Simulation summary

Formula; Symmetry; Method; Result
lithium hexafluorobismuthate; R3̄; r2SCAN; "Bi 6s orbital occupancy per atom 0.9; Bi 6s-band center vs. VBM (occupied states) -7.40 eV; Bi 6p orbital occupancy per atom 0.8; Bi 6p-band center vs. VBM (occupied states) -2.95 eV; F 2p orbital occupancy per atom 5.6; F 2p-band center vs. VBM (occupied states) -1.00 eV"
Rb3Y2ZrS6; C2/m; r2SCAN+rVV10; "Bader partial charge averaged over Rb sites 0.78 e; Bader partial charge averaged over Y sites 1.98 e; Bader partial charge averaged over Zr sites 2.10 e; Bader partial charge averaged over S sites -1.40 e"
Nb2VGe2; P4/mbm; r2SCAN; "optical absorption per unit volume of a small spherical particle in water between 400 and 700 nm 14 μm²/μm³; optical absorption per unit volume of a small spherical particle in water between 700 and 1350 nm 4.7 μm²/μm³"
RhSi4As4; P1; r2SCAN; compression modulus 91 GPa
DyCo3Ga2; P6/mmm; r2SCAN; "first-neighbor distance r(Co–Co) 2.40 Å; nearest-neighbour Co–Ga distance 2.45 Å; nearest-neighbour Dy–Co distance 2.81 Å"
KLiO₂Zn; C2/m; r2SCAN; "second-order elastic constant C11 133 GPa; second-order elastic constant C12 37.6 GPa; second-order elastic constant C13 40.8 GPa; second-order elastic constant C22 151 GPa; second-order elastic constant C23 34.9 GPa; second-order elastic constant C33 106 GPa"
Y3ZnN; Pm-3m; r2SCAN; atomic volume 22 Å³ per atom
ZrV2Mo; Immm; r2SCAN; "average atomic basin volume of zirconium from Bader analysis 15.4 Å3; average atomic basin volume of vanadium from Bader analysis 14.8 Å3; average atomic basin volume of molybdenum from Bader analysis 21.8 Å3"
Ga₅MgZn; P4/mmm; r2SCAN; "Re(ε) at 633 nm -38; imaginary part of the dielectric constant at a wavelength of 633 nm 31"
AsSeSi; Pnna; r2SCAN+rVV10; "Si 3p orbital occupancy per atom 2.4; As 4s orbital occupancy per atom 1.7; As 4s-band center vs. VBM (occupied states) -9.86 eV; As 4p orbital occupancy per atom 3.4; As 4p-band center vs. VBM (occupied states) -2.53 eV; Se 4p orbital occupancy per atom 4.4"
Fe₂HfTa; Fm3̄m; r2SCAN; "plasma energy ħω_p 3.91 eV; root-mean-square Fermi velocity 3.85 ×10⁵ m/s; interconnect figure of merit ρλ 13.1 ×10⁻¹⁶ Ω m²"
MgNa₂Se₄Sn; C2; r2SCAN+rVV10; "nearest-neighbour Sn–Se distance 2.53 Å; nearest-neighbour Mg–Se distance 2.56 Å; nearest-neighbour Na–Se distance 2.85 Å"
InLaSe₃Zn; Cmcm; r2SCAN+rVV10; "In 5s-band center vs. VBM (occupied states) -2.90 eV; In 5p orbital occupancy per atom 1.0; Se 4p orbital occupancy per atom 4.7; Se 4p-band center vs. VBM (occupied states) -2.42 eV"
MnNiS₃; R3̄; r2SCAN; atomic volume 16 Å³ per atom
LiInTeS; Cc; r2SCAN+rVV10 shifted to the HSE06 gap; "calculated energy difference ΔE (absorption onset minus band gap) 0.08 eV; photon energy at which the direct absorption coefficient reaches 10 μm⁻¹ 3.07 eV; direct-transition absorption coefficient α(589 nm) 0.00 per μm; η_max of an ideal 0.5 μm thick solar cell (direct transitions only) 12.1 %"
Al₂CMnTa₃; Fd3̄m; r2SCAN; formation energy per atom -0.6 eV per atom